Simulation summary

t-hafnium(IV) oxide (-0.5% uniaxial strain parallel to [001]) was studied in DFT-PBE, where its strain energy equals 0.303 meV atom⁻¹ and its uniaxial tensile stress (negative in compression) equals -1.372 GPa.
Within PBE+D3(BJ), ordered In0.5Ga0.5P0.5Sb0.5 (Pmm2) (-1% biaxial strain parallel to (001)) is found to have a strain energy of 1.646 meV atom⁻¹ and a direction-averaged in-plane stress σ_ip (positive for tension) of -0.870 GPa.
Within PBE+D3(BJ), ordered W0.5Mo0.5S2 (R3m) (-1.5% uniaxial strain parallel to [1-100]) is found to have a strain energy of 2.942 meV atom⁻¹ and a uniaxial tensile stress (negative in compression) of -3.537 GPa.
CuAl2 (I4/mmm) (+1% uniaxial strain parallel to [100]) was studied in DFT-PBEsol (remark: doubtful), where its strain energy equals 0.578 meV atom⁻¹.
Within PET-MAD-S 1.6 (machine-learned potential), cubic LaAlO3 (Pm-3m) (+2.25% shear strain between [001] and [110]) is found to have a strain energy of 2.876 meV atom⁻¹ and a shearing stress of 3.751 GPa.
Within DFT-PBE, In2GaP3 (I-4m2) (-3% biaxial strain in the (001) plane) is found to have a strain energy of 14.27 meV atom⁻¹ and a direction-averaged in-plane stress σ_ip (positive for tension) of -3.197 GPa.
W3Ti3C5 (Cm) (+2.4% biaxial strain parallel to (001)) was studied in PET-OMat-S (machine-learned potential), where its strain energy equals 17.07 meV atom⁻¹ and its direction-averaged in-plane stress σ_ip (positive for tension) equals 10.10 GPa.
Within MACE-MPA-0 (machine-learned potential), rock-salt yttrium monoselenide (under biaxial strain of +2.4% in the (001) plane, other dimensions fixed) is found to have a strain energy of 16.27 meV atom⁻¹ and a direction-averaged in-plane stress σ_ip (positive for tension) of 4.172 GPa.
Within PET-OMAD-S (machine-learned potential), Ir3WO8 (R-3) (+2.4% biaxial strain parallel to (0001)) is found to have a strain energy of 10.40 meV atom⁻¹ and a direction-averaged in-plane stress σ_ip (positive for tension) of 6.611 GPa.
NiCo3Si4 (R3) (-3% biaxial strain parallel to (0001)) was studied in DFT-PBEsol (remark: doubtful), where its strain energy equals 28.03 meV atom⁻¹.
forsterite (Mg2SiO4) (Pnma) (+0.8% uniaxial strain along [100]) was studied in rigid-ion Morse (force field), where its strain energy equals 0.295 meV atom⁻¹ and its uniaxial tensile stress (negative in compression) equals 1.099 GPa.
Zn5Ni4Pt (C2/m) (-3% uniaxial strain parallel to [100]) was studied in DFT-PBE (remark: doubtful: it includes the strain energy of another functional's geometry), where its strain energy equals 7.802 meV atom⁻¹.
Within rev-vdW-DF2, ordered W0.25Mo0.75Te2 (Pmm2) (+2% uniaxial strain parallel to [001]) is found to have a strain energy of 3.511 meV atom⁻¹ and a uniaxial tensile stress (negative in compression) of 2.240 GPa.
ordered Hf0.25Ti0.75N (C2/m) (-2.4% biaxial strain parallel to (100)) was studied in GFN1-xTB (tight binding), where its strain energy equals 12.62 meV atom⁻¹ and its direction-averaged in-plane stress σ_ip (positive for tension) equals -10.11 GPa.
ordered Mg0.375Zn0.625O (Imm2) (-0.75% biaxial strain parallel to (010)) was studied in rigid-ion Morse (force field), where its strain energy equals 0.906 meV atom⁻¹ and its direction-averaged in-plane stress σ_ip (positive for tension) equals -1.583 GPa.
ordered Ge0.75Si0.25O2 (Cmmm) (+1% biaxial strain parallel to (001)) was studied in PET-OMAD-S (machine-learned potential), where its strain energy equals 2.092 meV atom⁻¹ and its direction-averaged in-plane stress σ_ip (positive for tension) equals 3.602 GPa.
Within GFN1-xTB (tight binding), Bi2Te3 (dibismuth tritelluride) (R-3m) (-0.75% biaxial strain parallel to (0001)) is found to have a strain energy of 0.453 meV atom⁻¹ and a direction-averaged in-plane stress σ_ip (positive for tension) of -0.318 GPa.
yavapaiite-type BaGeP2O8 (C2/m) (-2% uniaxial strain parallel to [100]) was studied in DFT-PBEsol, where its strain energy equals 1.838 meV atom⁻¹ and its uniaxial tensile stress (negative in compression) equals -1.884 GPa.
Ni2Sc (Fd-3m) (-1% biaxial strain parallel to (001)) was studied in PET-OMAD-S (machine-learned potential), where its strain energy equals 1.807 meV atom⁻¹ and its direction-averaged in-plane stress σ_ip (positive for tension) equals -2.237 GPa.
ordered Ga0.5Al0.5N (P3m1) (+1% biaxial strain parallel to (10-10)) was studied in DFT-PBEsol, where its strain energy equals 2.584 meV atom⁻¹ and its direction-averaged in-plane stress σ_ip (positive for tension) equals 3.852 GPa.
Within DFT (r2SCAN), a 2D slab of ordered Hf0.5Ti0.5STe0.25Se0.75 (uniaxial strain of +1.5% parallel to the shortest primitive vector, no Poisson relaxation) is found to have a strain energy of 1.712 meV atom⁻¹ and a uniaxial membrane stress (negative in compression) of 1.056 N/m.
NiFeB (Fmmm) (-1% biaxial strain parallel to (010)) was studied in MACE-MPA-0 (machine-learned potential), where its strain energy equals 2.476 meV atom⁻¹ and its direction-averaged in-plane stress σ_ip (positive for tension) equals -4.493 GPa.
LiOH (P4/nmm) (+0.75% uniaxial strain along [100]) was studied in PBE+D3(BJ), where its strain energy equals 0.053 meV atom⁻¹ and its uniaxial tensile stress (negative in compression) equals 0.515 GPa.
Within Tersoff (force field), Ge3Si (P63mc) (-2.4% biaxial strain in the (0001) plane) is found to have a strain energy of 15.86 meV atom⁻¹ and a direction-averaged in-plane stress σ_ip (positive for tension) of -4.987 GPa.
α-germanium(II) telluride (R3m) ([0001] axis strained by +2.4%, remaining dimensions unchanged) was studied in DFT-PBE, where its strain energy equals 1.229 meV atom⁻¹ and its uniaxial tensile stress (negative in compression) equals 0.719 GPa.
MoHfN2 (P-3m1) (+1.6% biaxial strain parallel to (10-10)) was studied in PET-OMat-S (machine-learned potential), where its strain energy equals 10.24 meV atom⁻¹ and its direction-averaged in-plane stress σ_ip (positive for tension) equals 8.981 GPa.
Within CHGNet 0.3.0+D3(BJ) (machine-learned potential), 19H-carborundum (-2.4% biaxial strain parallel to (0001)) is found to have a strain energy of 14.36 meV atom⁻¹ and a direction-averaged in-plane stress σ_ip (positive for tension) of -8.831 GPa.
ordered In0.5Al0.5GaO3 (Cm) (+2.4% uniaxial strain parallel to [100]) was studied in SevenNet-l3i5 (machine-learned potential), where its strain energy equals 9.643 meV atom⁻¹ and its uniaxial tensile stress (negative in compression) equals 1.548 GPa.
Within DFT (LDA), Sn2NiCu2Ag3 (Pmm2) (-0.5% biaxial strain parallel to (010)) (remark: doubtful) is found to have a strain energy of 0.427 meV atom⁻¹.
Within DFT-PBEsol, Y2O3 (yttrium sesquioxide) (R-3c) (-0.75% biaxial strain parallel to (0001)) is found to have a strain energy of 1.538 meV atom⁻¹ and a direction-averaged in-plane stress σ_ip (positive for tension) of -2.300 GPa.
Within PET-MAD-S 1.6 (machine-learned potential), AlIn5P2As4 (Pm) (-0.8% biaxial strain parallel to (001)) is found to have a strain energy of 1.366 meV atom⁻¹ and a direction-averaged in-plane stress σ_ip (positive for tension) of -1.035 GPa.
Within MACE-MPA-0 (machine-learned potential), SrLaFe2O6 (P4/mmm) (+1% uniaxial strain along [001]) is found to have a strain energy of 0.677 meV atom⁻¹ and a uniaxial tensile stress (negative in compression) of 1.748 GPa.